Within r²SCAN, an O atom (neighbours Ga at 2.04 Å (which has 5 O), In at 2.12 Å (6 O), In at 2.13 Å (5 O), In at 2.49 Å (5 O); 2.61 Å from the defect) at an O vacancy (charge +1; the missing O was bonded to 3 In and 1 Zn; nearest metals In at 2.1 Å, In at 2.3 Å, In at 2.4 Å, Zn at 2.4 Å and Zn at 3.0 Å) in amorphous InGaZnO4 (a-InGaZnO4) (remark: not checked against measurements; a learned potential made the glass; it may ionize in a larger cell; this form is never the stable one in HSE06) is found to have an isotropic ¹⁷O hyperfine coupling of -89.0 MHz, a principal ¹⁷O hyperfine value (smallest in size) of -82.0 MHz, a principal ¹⁷O hyperfine value (middle in size) of -83.0 MHz and a principal ¹⁷O hyperfine value (largest in size) of -102 MHz.